Calculated properties

regular N atom (as a self-trapping site) near the interface of SiO2 on Si3N4, a-Si₃N₄ side, 3.1 Å from interface 1, site with 3 Si nearest neighbors by r²SCAN (remark: one site in one model; the same calculation in HSE06 missed its lab check) -> effective correlation energy U for defect charge q = -1 0.68 eV
extra B atom at an interstitial site near the amorphous Al₂O₃/amorphous InGa₃Zn₂O₈ interface, 1.4 Å into the amorphous InGa3Zn2O8 from interface 2, bonded to 4 O at charge +3, bonded to 1 Ga + 2 O at charge +1 by r²SCAN (remark: one site in one model; includes a wider rearrangement of the stack; the defect moves or rebonds away from this site; not converged with the cell's size; an unsure charge correction; its depth differs with its charge; the same calculation in HSE06 missed its lab check) -> effective correlation energy U for defect charge q = +2 -3.91 eV
extra O atom at an interstitial site near the amorphous ZrO₂/amorphous Al₂O₃ interface, 5.3 Å from interface 1 in a-ZrO₂, bonded to 3 Zr for q = +2 and to 3 Zr for q = -2 by TASK (remark: one site in one model; the defect moves or rebonds away from this site; not converged with the cell's size; its depth differs with its charge; the same calculation in HSE06 missed its lab check) -> effective correlation energy U for defect charge q = +1 -0.22 eV
an O vacancy near the interface of amorphous Al2O3 on monolayer WSe2, 4.3 Å into the amorphous Al2O3 from interface 2, at a site bonded to 3 Al by HISS (remark: one site in one model; includes a wider rearrangement of the stack; the defect moves or rebonds away from this site; not converged with the cell's size; a lower structure may be missing; the same calculation in HSE06 missed its lab check) -> effective correlation energy U for defect charge q = +1 -1.89 eV
Ga at the Al site near the GaN(0001) interface with Al₂O₃ on top, 4.8 Å into amorphous Al₂O₃ from interface 1 (Ga face, (0001), of GaN), site bonded to 4 O by HSE06 (remark: one site in one model; this method missed its lab check) -> effective correlation energy U for defect charge q = -1 -0.94 eV
H interstitial near the interface between Al₂O₃ and In-terminated InP(001), 9.1 Å into the InP from interface 1, the upper cation-terminated (001) face of InP against Al2O3, bonded to 1 P at charge +1, bonded to 1 In at charge -1 by r²SCAN (remark: one site in one model; its depth differs with its charge; the same calculation in HSE06 missed its lab check) -> effective correlation energy U for defect charge q = 0 -0.52 eV
O vacancy near the amorphous Y₂O₃/amorphous SiO₂ interface, site in the amorphous Y₂O₃ film, 0.7 Å off interface 1, bonds to 1 silicon and 3 yttrium by HISS (remark: one site in one model; a nearby site is lower; a lower state of another sort isn't counted; a lower structure may be missing; the same calculation in HSE06 missed its lab check) -> effective correlation energy U for defect charge q = +1 0.55 eV
interstitial O in amorphous In-Ga-Zn oxide (In:Ga:Zn = 4:1:1), at a site where it rests at charge 0 as a peroxide ion, with O bonded to Ga at 2.00 Å, In at 2.26 Å, Zn at 2.30 Å, and O bonded to Zn at 1.99 Å, Ga at 2.03 Å, In at 2.28 Å by r²SCAN (remark: a learned potential made the glass; not checked against measurements, and a related check on crystals missed; a single hole may be bound too weakly; one site in one model; includes a lasting rearrangement of the glass) -> effective correlation energy U_eff 0.45 eV
interstitial O near the interface of amorphous Al2O3 on amorphous SiO2, 4.7 Å into the amorphous Al2O3 from interface 1, bonded to 2 Al + 1 O at charge +1, bonded to 3 Al at charge -2 by HSE06 (remark: one site in one model; includes a wider rearrangement of the stack; the defect moves or rebonds away from this site; not converged with the cell's size; its depth differs with its charge; this method missed its lab check) -> effective correlation energy U for defect charge q = -1 -0.93 eV
interstitial H near the interface of Al2O3 on cation-terminated In0.5Ga0.5As(001), 0.4 Å into the amorphous Al2O3 from interface 1, the upper cation-terminated (001) face of In0.5Ga0.5As against Al2O3, bonded to 1 O at charge +1, bonded to 1 In at charge -1 by r²SCAN (remark: one site in one model; includes a wider rearrangement of the stack; the H stays a proton, with its electrons on the stack's own atoms; not converged with the cell's size; a charge may be bound only by the small cell; the same calculation in HSE06 missed its lab check) -> effective correlation energy U for defect charge q = 0 -0.62 eV
interstitial H near the interface of SiO2 on relaxed Si0.25Ge0.75(001), distance to interface 2 = 1.5 Å, in a-SiO₂, CN(O) = 1 at q = +1, CN(Si) = 1 at q = -1 by r²SCAN (remark: one site in one model; the H stays a proton, with its electrons on the stack's own atoms; its depth differs with its charge; the same calculation in HSE06 missed its lab check) -> effective correlation energy U for defect charge q = 0 0.23 eV
N on O's site near the interface of amorphous Al2O3 on amorphous InGaZnO4, 0.6 Å into the amorphous InGaZnO4 from interface 2, at a site bonded to 1 Al + 1 Ga + 1 In by HSE06 (remark: one site in one model; not converged with the cell's size; this method missed its lab check) -> effective correlation energy U for defect charge q = 0 0.11 eV
N_O defect in a-Ga-Zn-O (Ga/Zn = 1/5), at an O site with original Zn–O bond lengths of 1.85, 1.94, 2.02 and 2.44 Å by HISS (remark: a learned potential made the glass; not checked against measurements, and a related check on crystals missed; a single hole may be bound too weakly; one site in one model; includes a lasting rearrangement of the glass) -> effective correlation energy U_eff -0.02 eV
V_Ga near the interface of SiO₂ on polar Al₀.₂₅Ga₀.₇₅N surfaces, Al₀.₂₅Ga₀.₇₅N (0001̄) N-face against SiO₂, interface 2, 3.9 Å into Al₀.₂₅Ga₀.₇₅N, site bonded to 4 N by HSE06 (remark: one site in one model; the defect moves or rebonds away from this site; not converged with the cell's size; a broken-symmetry spin state; this method missed its lab check) -> effective correlation energy U for defect charge q = +2 0.86 eV
an O vacancy near the interface of amorphous Al2O3 on β-Ga2O3(-201), 3.4 Å into the amorphous Al2O3 from interface 1, at a site bonded to 3 Al by TASK (remark: one site in one model; a lower structure may be missing; the same calculation in HSE06 missed its lab check) -> effective correlation energy U for defect charge q = +1 -0.55 eV
interstitial O near the interface of amorphous HfO2 on monolayer MoS2, 0.4 Å into the monolayer MoS2 from interface 1, bonded to 3 Hf at charge +1, bonded to 3 Hf at charge -2 by r2SCAN+rVV10 (remark: one site in one model; includes a wider rearrangement of the stack; the defect moves or rebonds away from this site; not converged with the cell's size; its depth differs with its charge; the same calculation in HSE06 missed its lab check) -> effective correlation energy U for defect charge q = 0 3.20 eV, effective correlation energy U for defect charge q = -1 -1.86 eV